Simulation summary

ordered Nb0.5Ta0.5C (space group R3m, No. 160); PET-OMAD-S (machine-learned potential); VRH shear modulus G 63.97 GPa; polycrystalline Young's modulus (Hill) 174.9 GPa; c11 316.1 GPa; c12 177.5 GPa; c13 166.7 GPa; c33 321.6 GPa
ordered Hf0.5Zr0.5S2 (space group P21/m, No. 11); PET-OMAD-S (machine-learned potential); cell volume per atom 19.3 Å³ per atom
CdSnSe2 (space group P-4m2); DFT-PBE; cell volume per atom 34.1 Å³ per atom
Ga5AlAs5Sb (space group P3m1, No. 156); DFT-PBE; cell volume per atom 24.9 Å³ per atom